crystal  space group  system  experimental value  method  remark  result
Al2Te5  I4/m  -  -  r2SCAN meta-GGA  -  mean high-frequency relative permittivity 10.29; direction-averaged n(0) 3.207
Cu2ZnI4  P-42m  -  -  DFT (PBEsol)  -  mean high-frequency relative permittivity 5.910; direction-averaged n(0) 2.431
scandium arsenate (ScAsO4)  Cmmm, No. 65  -  -  DFT (PBEsol)  doubtful  mean high-frequency relative permittivity 4.841; direction-averaged n(0) 2.200
RbNaGe2H6  Pm  -  -  r2SCAN+D3(BJ)  -  mean high-frequency relative permittivity 3.356; direction-averaged n(0) 1.832
Au3Al2RhS6  C2/m, No. 12  -  -  r2SCAN meta-GGA  -  mean high-frequency relative permittivity 8.709; direction-averaged n(0) 2.951
Mg2GeSiP4  I-4, No. 82  -  -  r2SCAN+D3(BJ)-ATM  -  mean high-frequency relative permittivity 8.056; direction-averaged n(0) 2.838
AgAu2TeSe3Cl  Cm  -  -  AK13  doubtful  mean high-frequency relative permittivity 8.230; direction-averaged n(0) 2.869
CsRbCdZrO4  I-4  -  -  r2SCAN meta-GGA  -  mean high-frequency relative permittivity 3.158; direction-averaged n(0) 1.777; optical birefringence (extraordinary minus ordinary) -0.034
HfZr2S6  C2/m, No. 12  -  -  r2SCAN meta-GGA  -  mean high-frequency relative permittivity 8.897; direction-averaged n(0) 2.983
HfZr3O8  P1, No. 1  -  -  r2SCAN meta-GGA  -  mean high-frequency relative permittivity 4.777; direction-averaged n(0) 2.186
SrMg2Zr2O7  Imm2, No. 44  -  -  r2SCAN+D3(BJ)  -  mean high-frequency relative permittivity 3.931; direction-averaged n(0) 1.983
CsBeAs  P-6m2, No. 187  -  -  DFT (PBEsol)  doubtful  mean high-frequency relative permittivity 7.796; direction-averaged n(0) 2.792
Si2SeS3  C2, No. 5  -  -  DFT (PBEsol)  -  mean high-frequency relative permittivity 5.806; lattice thermal conductivity at room temperature, averaged over x, y and z 7.628 W/(m K); lattice thermal conductivity (κ_xx + κ_yy + κ_zz)/3 at room temperature with one isotope per element 7.822 W/(m K); direction-averaged n(0) 2.410
Mg3Hf2TiIr3Al3  Imm2, No. 44  -  -  r2SCAN meta-GGA  -  mean high-frequency relative permittivity 17.28; direction-averaged n(0) 4.157
SiPtO4  I41md, No. 109  -  -  DFT (PBEsol)  doubtful  mean high-frequency relative permittivity 6.545; direction-averaged n(0) 2.558
K2TaNbO6  Imm2, No. 44  biaxial ε_∥ = +1%, (010) plane  KTa0.5Nb0.5O3 (alloy): refractive index 2.275 (film, at 488 nm)  N12  -  mean high-frequency relative permittivity 5.080; direction-averaged n(0) 2.254
ScIn3O6  Pmn21, No. 31  -  -  r2SCAN meta-GGA  -  mean high-frequency relative permittivity 5.037; direction-averaged n(0) 2.244
AlInGa2O4F4  Amm2, No. 38  -  -  r2SCAN meta-GGA  -  mean high-frequency relative permittivity 2.888; direction-averaged n(0) 1.700
AlInWO6  P312, No. 149  biaxial ε_∥ = -1%, (10-10) plane  -  r2SCAN+D3(BJ)  -  mean high-frequency relative permittivity 5.223; direction-averaged n(0) 2.285
CsK2YNb2O8  P-3m1, No. 164  -  -  r2SCAN meta-GGA  -  mean high-frequency relative permittivity 3.090; direction-averaged n(0) 1.758; optical birefringence (extraordinary minus ordinary) 0.014
calcium hexafluorotitanate (CaTiF6)  Fm-3m, No. 225  uniaxial strain ε = +1% along [110]  -  r2SCAN meta-GGA  -  mean high-frequency relative permittivity 2.048; direction-averaged n(0) 1.431
Mg3ZnSi4O12  C2, No. 5  -  -  r2SCAN+D3(BJ)-ATM  -  mean high-frequency relative permittivity 2.362; direction-averaged n(0) 1.537
AgBa2TlI6  R3, No. 146  same cell size and shape as KBa2TlI6  -  DFT (PBEsol)  -  mean high-frequency relative permittivity 3.865; direction-averaged n(0) 1.966; optical birefringence (extraordinary minus ordinary) -0.033
Na2Ca2AsP  P-4m2  -  -  DFT-LDA  -  mean high-frequency relative permittivity 6.378; direction-averaged n(0) 2.526; optical birefringence (extraordinary minus ordinary) 0.001
BaGe2O5  P-1  -  -  r2SCAN meta-GGA  -  mean high-frequency relative permittivity 3.876; direction-averaged n(0) 1.969
Na4AuI2Cl  P2/m, No. 10  -  -  r2SCAN meta-GGA  -  mean high-frequency relative permittivity 3.552; direction-averaged n(0) 1.885
Ag2GaBSe4  I-4, No. 82  -  -  r2SCAN meta-GGA  -  mean high-frequency relative permittivity 7.967; direction-averaged n(0) 2.822
PbMg2H6  P4/mmm  -  -  EV93  -  mean high-frequency relative permittivity 4.813; direction-averaged n(0) 2.194; optical birefringence (extraordinary minus ordinary) -0.377
TlAg2InCl6  R-3, No. 148  -  -  EV93  -  mean high-frequency relative permittivity 3.187; direction-averaged n(0) 1.785
Ba2SrSO6  Fm-3m, No. 225  -  -  BLYP  -  mean high-frequency relative permittivity 4.006; direction-averaged n(0) 2.002; optical birefringence (extraordinary minus ordinary) 0.000
Cs2K2OI2  I4/mmm  -  -  DFT-LDA  -  mean high-frequency relative permittivity 3.162; direction-averaged n(0) 1.778
LuTaN2O  Pmc21, No. 26  -  -  r2SCAN+D3(BJ)-ATM  -  mean high-frequency relative permittivity 7.715; direction-averaged n(0) 2.777